Calculated properties

Calculations on an O atom (bonded to 2 In and 1 Ga; 3.33 Å from the defect) at interstitial H (charge -1; as a hydroxyl; nearest metals Ga at 2.5 Å, Zn at 2.7 Å, In at 3.0 Å, In at 3.2 Å and Zn at 3.6 Å) in InGaZnO4 with an amorphous structure with LAK on r²SCAN geometries (remark: such values missed their lab check; a learned potential made the glass; metals trap two of the electrons, and in HSE06 such forms are almost never as stable as charge +1; includes a lasting rearrangement of the glass) yield an electric quadrupole coupling constant C_Q of the O-17 nucleus of 5.16 MHz.